Calculated properties

With DFT-HSE06, we obtain for AlCdSbTe in R3m a hole Fermi surface complexity factor (HSE06) of 1.0, a HSE06 hole effective mass along the lightest direction of 0.25 m_e, a HSE06-calculated hole mass mh along the highest-mass direction of 1.01 m_e, a minimum same-k energy spacing between the topmost valence band and the next near the valence band maximum in HSE06 of 0.10 eV, an assured valence-band Fermi surface complexity factor Nv*K* from HSE06 of 1.0 and an assured hole density-of-states effective mass (HSE06) of 0.34 m_e.
Calculations on Ga₂CuAsTe₂ in I-4m2 with DFT-HSE06 yield a hole Fermi surface complexity factor (HSE06) of 0.7, a HSE06 hole effective mass along the lightest direction of 0.32 m_e, a HSE06-calculated hole mass mh along the highest-mass direction of 0.49 m_e, a minimum same-k energy spacing between the topmost valence band and the next near the valence band maximum in HSE06 of 0.10 eV, an assured valence-band Fermi surface complexity factor Nv*K* from HSE06 of 0.7 and an assured hole density-of-states effective mass (HSE06) of 0.29 m_e.
Calculations on CdCu₂GeTe₂Se₂ in C2 with DFT-HSE06 yield a hole Fermi surface complexity factor (HSE06) of 0.9, a HSE06 hole effective mass along the lightest direction of 0.30 m_e, a HSE06-calculated hole mass mh along the highest-mass direction of 0.79 m_e, a minimum same-k energy spacing between the topmost valence band and the next near the valence band maximum in HSE06 of 0.05 eV, an assured valence-band Fermi surface complexity factor Nv*K* from HSE06 of 0.9 and an assured hole density-of-states effective mass (HSE06) of 0.44 m_e.
With DFT-HSE06, we obtain for BeGeAsP in Cc a hole Fermi surface complexity factor (HSE06) of 1.2, a HSE06 hole effective mass along the lightest direction of 0.18 m_e, a HSE06-calculated hole mass mh along the highest-mass direction of 0.87 m_e, a minimum same-k energy spacing between the topmost valence band and the next near the valence band maximum in HSE06 of 0.04 eV, an assured valence-band Fermi surface complexity factor Nv*K* from HSE06 of 1.2 and an assured hole density-of-states effective mass (HSE06) of 0.39 m_e.
Calculations on chalcopyrite CuBS₂ with DFT-HSE06 yield a hole Fermi surface complexity factor (HSE06) of 1.0, a HSE06 hole effective mass along the lightest direction of 0.76 m_e, a HSE06-calculated hole mass mh along the highest-mass direction of 1.01 m_e, a minimum same-k energy spacing between the topmost valence band and the next near the valence band maximum in HSE06 of 0.27 eV, an assured valence-band Fermi surface complexity factor Nv*K* from HSE06 of 1.0 and an assured hole density-of-states effective mass (HSE06) of 0.88 m_e.
Calculations on CdCu₂SiSe₂S₂ in C2 with DFT-HSE06 yield a hole Fermi surface complexity factor (HSE06) of 1.5, a HSE06 hole effective mass along the lightest direction of 0.41 m_e, a HSE06-calculated hole mass mh along the highest-mass direction of 1.88 m_e, a minimum same-k energy spacing between the topmost valence band and the next near the valence band maximum in HSE06 of 0.04 eV, an assured valence-band Fermi surface complexity factor Nv*K* from HSE06 of 1.5 and an assured hole density-of-states effective mass (HSE06) of 0.90 m_e.
Calculations on Cu2CdSnTe2S2 in Fmm2 with DFT-HSE06 yield a hole Fermi surface complexity factor (HSE06) of 1.1, a HSE06 hole effective mass along the lightest direction of 0.20 m_e, a HSE06-calculated hole mass mh along the highest-mass direction of 1.87 m_e, a minimum same-k energy spacing between the topmost valence band and the next near the valence band maximum in HSE06 of 0.20 eV, an assured valence-band Fermi surface complexity factor Nv*K* from HSE06 of 1.1 and an assured hole density-of-states effective mass (HSE06) of 0.47 m_e.
Calculations on MgAg₂SiSe₄ in I-42m with DFT-HSE06 yield a hole Fermi surface complexity factor (HSE06) of 2.6, a HSE06 hole effective mass along the lightest direction of 0.77 m_e, a HSE06-calculated hole mass mh along the highest-mass direction of 3.14 m_e, a minimum same-k energy spacing between the topmost valence band and the next near the valence band maximum in HSE06 of 0.10 eV, an assured valence-band Fermi surface complexity factor Nv*K* from HSE06 of 0.7 and an assured hole density-of-states effective mass (HSE06) of 0.86 m_e.